DFT results

trigonal In2AgNiPd (space group P3m1, trigonal), (11-20) facet, 8.7 Å film / DFT (PBEsol) / specific surface energy: 1.13 J m⁻²
trigonal Zn2HgTe3 (space group P3m1, trigonal) / DFT (PBEsol) (remark: doubtful: the gap is so narrow that the bands may be inverted) / harmonic average of the effective mass of holes over crystal directions: 0.068 mₑ
SiO2 (space group P3121), neutral O vacancy, 27-atom cell, Si-rich / DFT-LDA / defect formation energy: 1.07 eV
cubic AlZnPdSc (space group F-43m, cubic) / DFT (PBEsol) / N(E) within ~0.2 eV of E_F: 0.431 states/eV per atom / ⟨v_F⟩: 5.355 10⁵ m/s
MgGe5O6, free-standing 2D crystal / HSE06 hybrid DFT (remark: doubtful) / ionisation energy: 6.01 eV
thortveitite-type Mg2As2O7, (110) facet, 10.2 Å film / r2SCAN meta-GGA (remark: doubtful: the cells may differ in a second way, such as a distortion that only some of them made, so their differences needn't come from the stated change) / computed direct gap E_g,dir: 4.227 eV
zinc-blende InSb (space group F-43m, cubic) / DFT (PBEsol) / unit cell dimension a: 6.498 Å / density: 5.727 g/cc / mean distance to the closest neighbouring atom: 2.814 Å / average nearest-neighbor distance around In (CN = 4): 2.814 Å; vs measured: a = 6.479 Å (cubic), density 5770 kg/m³ (cubic -43m)
rhombohedral Si2CGe (space group R3m, rhombohedral) / GFN1-xTB (tight binding) / N(E) within ~0.4 eV of E_F: 0.172 states/eV per atom